Within GGA-PBEsol, V_In^0 in tetragonal In4CuAg [I422] (24-atom cell, from the pure elements) is found to have a formation energy E_f of 0.77 eV.
Ba substituting for Rb in RbCl [Cmmm] (under -1.2% of biaxial strain in the (110) plane, 25% Ba) was studied in PBEsol+D3(BJ), where its computed max. energy gap near E_F equals 4.700 eV and its computed highest occupied to lowest unoccupied eigenvalue gap equals 0.000 eV. In experiments on undoped RbCl (NaCl structure, Fm-3m), the band gap is 8.5 eV.
Within r²SCAN, rock-salt NbC [Fm-3m] is found to have a DOS within ~0.2 eV of E_F of 0.353 states/eV per atom and a mean Fermi velocity ⟨v_F⟩ of 8.472 10⁵ m/s.
The (001) surface of rutile-type CaBr2 [P42/mnm] (4.4 Å film) was studied in r²SCAN, where its EA equals 2.22 eV.
trigonal ZnCdMg2O4 [P3m1] was studied in SevenNet-l3i5 (machine-learned potential), where its formation energy from the elements equals -1.89 eV/atom.
Within r²SCAN, S_Cl in hexagonal Mg2PCl [P-6m2] (1 in 8) is found to have a total magnetization of the cell of 1 μ_B and a maximum site-projected spin moment of 0.064 μ_B.
triclinic AlGa2Li3S3O3 [P1] was studied in GGA-PBEsol, where its average electron effective mass equals 0.83 m₀.
Within GGA-PBE, Sn_In in cubic indium(III) nitride [F-43m] (1 in 16) is found to have a lattice parameter a of 5.039 Å, an average distance from the impurity site to the 4 nearest atoms of 2.115 Å and a ΔV/V (per-atom volumes) of 0.321 %.
Within GGA-PBEsol, monoclinic PdPtSe2S2 [P2_1/c] is found to have a lattice parameter a of 5.676 Å, a b of 7.939 Å, a lattice parameter c of 5.543 Å, a density ρ of 6.961 g/cm^3, a mean distance to the closest neighbouring atom of 2.286 Å and a lattice angle β of the conventional cell of 90.66 deg.
Within DFT-LDA, monoclinic W2InCuO8 [C2/c] (remark: doubtful) is found to have an average electron effective mass of 1.39 m₀.
Ge_Ga (site 4 of 4) in a sheet of Ga4Se3S (1 in 16) was studied in SCAN (remark: doubtful), where its E_vac − E_F equals 4.23 eV.
hexagonal cadmium(II) sulfide was studied in SevenNet-l3i5+D3(BJ) (machine-learned potential), where its formation energy from the elements equals -0.68 eV/atom. In experiments on CdS (P63mc), the formation enthalpy is -144.3 kJ/mol (wurtzite, 298 K).
tetragonal Ta2WVGe2Si6 [I4mm] was studied in PW91 (remark: doubtful: it includes the strain energy of another functional's geometry), where its mixing energy relative to WTaGeSi3 and VTaGeSi3 in the P4mm structure equals -7.465 meV per atom.
Within GGA-PBEsol, Pt_Ni in tetragonal NiTiSi4 [P4/mmm] (1 in 4) is found to have a substitution energy E_sub of 0.03 eV.
B1 magnesium selenide(110) surface (9.7 Å film) was studied in GGA-PBE, where its EA equals 4.07 eV.
Within GGA-PBE, orthorhombic NiCoAs2 [Pnnm] is found to have a DOS within ~0.4 eV of E_F of 0.664 states/eV per atom.
Ti2MoAl [Fm-3m] was studied in GGA-PBEsol, where its computed band gap E_g equals 0.00 eV.
Within r²SCAN, monoclinic MoW2GeSi5(010) surface [Cm] (6.8 Å film) is found to have an E_vac − E_F of 4.30 eV.
Within GGA-PBE, tetragonal Al2SbAs [P-4m2] is found to have a mean atomic volume of 26.7 A^3/atom.
wurtzite gallium(III) phosphide(11-20) surface (9.7 Å film) was studied in MS2, where its EA equals 3.85 eV. Experimentally, GaP (F-43m) has an electron affinity of 3.75 eV.
An isolated sheet of rhombohedral AlGaO3 [R3m] (3 layers) was studied in HSE06+D3(BJ) (remark: doubtful), where its E_vac − E_F equals 9.42 eV.
tetragonal CdMgTe2 [I-42d] was studied in r²SCAN, where its computed band gap E_g equals 2.18 eV.
orthorhombic MoW(010) surface [Cmmm] (13.5 Å film) was studied in r²SCAN, where its E_vac − E_F equals 4.73 eV.
tetragonal ZrCo2Si2(100) surface [I4/mmm] (3.7 Å film) was studied in optB86b-vdW (remark: doubtful: it includes the strain energy of another functional's geometry), where its surface energy σ equals 2.68 J m-2.